DFT-LDA gives 1T-vanadium diselenide (+2% uniaxial strain along [0001], other dimensions held) (remark: doubtful) an energy relative to the unstrained cell of 0.587 meV/atom and a uniaxial stress, positive in tension of 0.807 GPa.
DFT (PBEsol) gives SnMg2GeP4 [I-4, #82] a hole mass (harmonic mean over directions) of 0.291 m_e, a shear modulus (Hill average) of 27.98 GPa, a Young's modulus (Hill average) of 73.31 GPa, an elastic constant C11 of 92.86 GPa, an elastic constant C12 of 49.60 GPa and an elastic constant C13 of 53.66 GPa.
SCAN gives ordered Si0.5Ge0.25Sn0.25 [P3m1, #156] a density of states within about 0.2 eV of the Fermi level of 0.084 states/eV per atom.
PET-MAD-S 1.6 (machine-learned potential) predicts that Ga4BP5 [I-4, #82] (remark: without LO-TO splitting) has a highest zone-center phonon of 614 cm⁻¹.
r2SCAN meta-GGA predicts that GaPt6Nb [P4/mmm, #123] has a formation energy of -0.61 eV per atom.
HSE03 predicts that TiSi2-type titanium digermanide (+0.5% biaxial strain in the (001) plane) has a density of states within about 0.2 eV of the Fermi level of 0.293 states/eV per atom, an energy relative to the unstrained cell of 0.400 meV/atom and a mean in-plane stress, positive in tension of 0.932 GPa.
PET-OMat-S (machine-learned potential) predicts that copper tantalum telluride [P-43m, #215] has a formation energy of -0.27 eV per atom.
MACE-MPA-0 (machine-learned potential) predicts that MnAgF6 [R-3] has a lowest optical phonon at the zone centre (negative if imaginary) of 31.91 cm⁻¹.
DFT (PBEsol) predicts that aluminum niobate [Pnc2, #30] (+2.4% uniaxial strain along [100]) has a volume of 10.2 Å³ per atom.
WC predicts that Al9Mo2Ti [Fmmm, #69] has a density of states within about 0.4 eV of the Fermi level of 0.383 states/eV per atom.
PET-OMat-S (machine-learned potential) gives Nb2TaC2 [P4/mbm, #127] an elastic constant C44 of 100.5 GPa, a highest zone-centre vibration of the computed cell of 535.3 cm⁻¹, an energy of mixing from Nb3C2 and Ta3C2 in the P4/mbm structure of -12.73 meV/atom, a Poisson's ratio (Hill average) of 0.303, a longitudinal speed of sound in a polycrystal of 6.191 km/s and a transverse speed of sound in a polycrystal of 3.291 km/s.
WC gives ScCaSb [P4/nmm, #129] a density of states within about 0.2 eV of the Fermi level of 1.125 states/eV per atom.